DFT results

Compound; System; Theory; Remark; Potential energy relative to the slab at rest and the projectile at infinity [eV]
reconstructed β-Si3N4(0001) surface, free of adsorbates; one impact of a neutral 25 eV Ar atom, incident along the normal, on a line that passes 1.78 Å from N 0.8 Å below the top and 0.46 Å from Si 1.9 Å below the top, slab at 0 K, at the moment of the greatest force on the projectile; RPBE on r2SCAN geometries; "not checked against measurements; one trajectory, not a mean"; 15.00